tetragonal Sr3Zr3In2N2 (P-4m2, No. 115), biaxial ε∥ = -1.2%, (001) plane
functional: DFT-PBEsol
calculated Eg: 0.00 eV

HfZrNb2O8 (P-4m2), +3% biaxial strain in the (001) plane
functional: DFT-PBE
remark: doubtful
D(E) averaged from about 0.4 eV below to about 0.4 eV above EF: 0.500 states/eV per atom